r²SCAN run on monoclinic HfO2, complex formed by a S atom occupying an O lattice site and an O-site vacancy, on the O site with 3 Hf neighbours at a mean 2.08 Å and the O site with 3 Hf neighbours at a mean 2.08 Å, net spin 1 μB at charge -1 and 0 μB at charge -2 (remark: it has rearranged away from the named sites; one charge is never the lowest (negative U); this method missed its lab check) finished: (-/2-) CTL above the VBM = 4.53 eV, (-/2-) CTL below the CBM = 0.06 eV
HSE run on diamond-cubic Ge (space group Fd-3m), S-vacancy complex, in its lowest form at each charge (remark: the spin is unsure) finished: (+/0) CTL above the VBM = 0.03 eV, pressure derivative of the (+1/0) level position above the valence-band maximum = -4 meV/GPa, d[EC − ε(+1/0)]/dP = 54 meV/GPa
r2SCAN+rVV10 run on interstitial Se inside the layer in free-standing monolayer WSe2 (2H) under 4% biaxial tension (remark: depends on the cell's size; the same atoms are lower as another defect; such values missed their lab check) finished: acceptor ionization energy (0/-) = 1.33 eV, (0/-) CTL below the CBM = -0.21 eV, ε(0/-1) vs. vacuum = -4.08 eV
DD-r2SCAN run on wurtzite GaN (space group P63mc), complex formed by a Ca atom occupying a Ga lattice site and a Mn atom occupying a Ga lattice site, in its lowest form at each charge (remark: not checked against measurements) finished: acceptor ionization energy (0/-) = 1.57 eV, pressure derivative of the (0/-1) level position above the valence-band maximum = 15 meV/GPa, d[EC − ε(0/-1)]/dP = 23 meV/GPa
r2SCAN with HSE06 band edges run on Al7BN8 (space group Cm), Co interstitial, an ordered alloy (remark: a lower state may be missing; less sure for a partly filled d or f shell; an unsure finite-size correction; the host's gap may be too narrow) finished: (3+/+) CTL above the VBM = 0.76 eV, (3+/+) CTL below the CBM = 4.33 eV
DD-r2SCAN run on 2H-AlN, Ta atom occupying an Al lattice site, net spin 0 μB at charge +2 and 1 μB at charge +1 finished: (2+/+) CTL above the VBM = 3.79 eV, (2+/+) CTL below the CBM = 2.85 eV
HISS run on corundum (Al2O3), Ag interstitial, net spin 0 μB at charge +1 and 1 μB at charge 0 (remark: the same atoms are lower as another defect; one charge is never the lowest (negative U); this method missed its lab check) finished: (+/0) CTL above the VBM = 7.67 eV, donor ionization energy (+/0) = 1.77 eV
HSE run on wurtzite CdS, Pd interstitial (remark: a lower state may be missing; less sure for a partly filled d or f shell; this method missed its lab check) finished: (+/0) CTL above the VBM = 0.85 eV, donor ionization energy (+/0) = 1.38 eV
DD-RSH-CAM + a hydrogenic model with r2SCAN's band mass run on galena (PbS), Ag atom occupying a Pb lattice site (remark: spin-orbit coupling matters here, and is left out; less sure for a partly filled d or f shell; this method missed its lab check) finished: acceptor ionization energy (0/-) = 0.00 eV, (0/-) CTL below the CBM = 0.59 eV
DD-r2SCAN run on diamond cubic Si (space group Fd-3m), complex formed by an Al substitutional and a S substitutional, in its lowest form at each charge finished: (+/0) CTL above the VBM = 0.79 eV, pressure derivative of the (+1/0) level position above the valence-band maximum = 10 meV/GPa, d[EC − ε(+1/0)]/dP = -27 meV/GPa
PBEsol on r2SCAN geometries run on an extra Zn atom in amorphous SiBCN with 8% H, mean over cells' lowest sites (remark: not checked against measurements; the glass is a bond-switching model; the guest binds to a flaw of the glass in some cells; charge or spin leaves the guest in some cells; this method may prefer other sites; a charge between them is left out, as it didn't stay on the guest) finished: (2+/0) CTL above the VBM = 0.19 eV
HSE run on zinc-blende InP, P self-interstitial, net spin 0 μB at charge +1 and 1 μB at charge 0 finished: (+/0) CTL above the VBM = 0.98 eV, donor ionization energy (+/0) = 0.37 eV
HISS run on low quartz (SiO2), complex formed by a P atom occupying a Si lattice site and the H interstitial, net spin 1 μB at charge +1 and 0 μB at charge 0, in a metastable form at charge +1 (remark: one charge is never the lowest (negative U); this method missed its lab check) finished: (+/0) CTL above the VBM = 3.30 eV, donor ionization energy (+/0) = 5.67 eV
r2SCAN with HSE06 band edges + a hydrogenic model with r2SCAN's band mass run on InAlP2 (space group P-4m2), Be on In's site (remark: this method missed its lab check) finished: acceptor ionization energy (0/-) = 0.06 eV, (0/-) CTL below the CBM = 2.21 eV
PBEsol on r2SCAN geometries run on additional iridium atom in an amorphous Si-rich SiN:H matrix with 13 atomic percent hydrogen, mean over cells' lowest sites (remark: not checked against measurements; the glass is a bond-switching model; this method may prefer other sites; a charge between them is left out, as it didn't stay on the guest; inside a band) finished: (3+/+) CTL above the VBM = -0.24 eV
G₀W₀@r2SCAN + r2SCAN relaxation energies run on ordered Mg0.5Zn0.5O (space group Pmc21), Ce atom occupying a Mg lattice site, an ordered alloy (remark: less sure for a partly filled d or f shell; an unsure finite-size correction; the host's gap may be too narrow; a doubtful quasiparticle; not converged with the cell's size; not checked against measurements) finished: (2+/+) CTL above the VBM = 2.06 eV
r2SCAN+rVV10 on r2SCAN geometries run on an extra Ag atom in amorphous HfO2, mean over cells' lowest sites (remark: not checked against measurements; a learned potential made the glass; charge or spin leaves the guest in some cells) finished: (2+/+) CTL above the VBM = 0.21 eV
DD-r2SCAN run on cubic Y2O3, Zr atom occupying an Y lattice site, on the Y site with 6 O neighbours at a mean 2.28 Å, net spin 1 μB at charge 0 and 0 μB at charge -1, in a metastable form at charge -1 (remark: the host itself traps this carrier about as well) finished: acceptor ionization energy (0/-) = 6.28 eV, (0/-) CTL below the CBM = 0.53 eV
DD-r2SCAN run on MgO (space group Fm-3m), complex formed by a Ti atom occupying a Mg lattice site and an O-site vacancy, in its lowest form at each charge (remark: not checked against measurements) finished: acceptor ionization energy (0/-) = 7.56 eV, pressure derivative of the (0/-1) level position above the valence-band maximum = 22 meV/GPa, d[EC − ε(0/-1)]/dP = 42 meV/GPa
r²SCAN run on interstitial Ba in porous organosilicate glass (SiCOH) (methyl:Si ratio 2:3), mean over cells' lowest sites (remark: not checked against measurements; the glass is a bond-switching model) finished: (2+/0) CTL above the VBM = 3.80 eV
HSE06 + a hydrogenic model with r2SCAN's band mass run on MgZn7Se8 (space group F-43m), Ga on Mg's site, an ordered alloy (remark: the host's gap may be too narrow; this method missed its lab check) finished: (+/0) CTL above the VBM = 2.47 eV, donor ionization energy (+/0) = 0.02 eV
r2SCAN with HSE06 band edges run on wurtzite BeO (space group P63mc), Rh on Be's site (remark: less sure for a partly filled d or f shell; the host's gap may be too narrow) finished: (+/0) CTL above the VBM = 3.32 eV, donor ionization energy (+/0) = 6.24 eV, acceptor ionization energy (0/-) = 5.47 eV, (0/-) CTL below the CBM = 4.10 eV, (-/2-) CTL above the VBM = 7.10 eV, (-/2-) CTL below the CBM = 2.46 eV
r2SCAN with HSE06 band edges run on ordered Ga0.875Al0.125As (space group F-43m), W atom occupying a Ga lattice site, an ordered alloy, on the 4a site with 4 As neighbours at a mean 2.46 Å (remark: spin-orbit coupling matters here, and is left out; less sure for a partly filled d or f shell) finished: (+/0) CTL above the VBM = 0.95 eV, donor ionization energy (+/0) = 0.54 eV, acceptor ionization energy (0/-) = 1.30 eV, (0/-) CTL below the CBM = 0.19 eV
r²SCAN run on cubic Sc2O3 (space group Ia-3), complex formed by a Mg atom occupying a Sc lattice site and an O-site vacancy, in its lowest form at each charge (remark: its two charges lie on unlike sites or axes; not checked against measurements) finished: (+/0) CTL above the VBM = 3.13 eV, pressure derivative of the (+1/0) level position above the valence-band maximum = -8 meV/GPa, d[EC − ε(+1/0)]/dP = 16 meV/GPa